Computed values

flat, uncovered (001) face of LaSi2 in the ThSi2 structure, ending in a layer of Si atoms, as-cut spacing of 1.09 Å from the top layer to the (Si) layer below, primitive surface cell; r²SCAN + Boltzmann transport (remark: this method missed its lab check on pure metals); diffuseness 1 - p of electron scattering (share of drift momentum lost, 0 if specular) 0.237; added resistivity times thickness per surface of a thick film (averaged over current directions) 5.89 μΩ cm nm; added resistivity times thickness per surface of a thick film (current along the less resistive of two perpendicular surface axes) 5.89 μΩ cm nm; added resistivity times thickness per surface of a thick film (current along the more resistive of two perpendicular surface axes) 5.90 μΩ cm nm; diffuseness 1 - p of electron scattering (share of drift momentum lost, 0 if specular) (before relaxation) 0.249; added resistivity times thickness per surface of a thick film (if it were fully diffuse) 24.90 μΩ cm nm
Ru(0001) (clean surface), (1-ethyl-1,4-cyclohexadiene)(ethylbenzene)ruthenium adsorbed, A = 1.01 nm² per cell; rev-vdW-DF2//r²SCAN+rVV10 (remark: this method missed its lab check on desorption; crowded by its periodic images; the adsorbed molecule has a nearly broken bond); molecular adsorption energy (negative if bound) -2.82 eV